First-principles data

GW (G0W0 from HSE06) run on CdZn7O8 in Pmm2 finished: calculated widest gap near the Fermi level = 2.482 eV, calculated gap between filled and empty levels = 2.482 eV
PBEsol+SOC run on α-B in R-3m, Cr substituting for B (7-fold site), 1 in 48 finished: net spin moment of the cell = 3 μB, largest spin moment on one atom = 2.412 μB, largest orbital moment on one atom, in size = 0.020 μB
PBEsol+D3 run on Li8O2BrCl3 in Amm2 finished: formation energy = -2.00 eV/atom
HSE run on Co2Pd2Ni (11-20) in R3m, 6.5 Å film (remark: doubtful: the run may have ended in a false, metastable or unconverged electronic or spin state) finished: density of states within about 0.2 eV of the Fermi level = 0.226 states/eV per atom, spin polarisation near the Fermi level = 2.26 %, largest spin moment on one atom = 2.250 μB
r²SCAN run on Pt2In3 in P-3m1, Li substituting for In (11-fold site), 1 in 18 finished: lattice constant a = 4.549 Å, lattice constant c = 5.570 Å, mean distance from the doped site to its 11 nearest neighbours = 2.970 Å, change in volume per atom = -0.770 %
rev-vdW-DF2 run on InGaS2 in P63mc finished: calculated band gap = 0.87 eV
GGA-PBEsol run on Pd8Al in I4/mmm finished: elastic constant C33 = 239.2 GPa, elastic constant C44 = 88.56 GPa, Poisson's ratio (Hill average) = 0.370, longitudinal speed of sound in a polycrystal = 4.946 km/s, transverse speed of sound in a polycrystal = 2.244 km/s, elastic Debye temperature = 309.6 K
SOGGA run on Cu2MnSiSe4 in I-42m finished: largest spin moment on one atom = 4.200 μB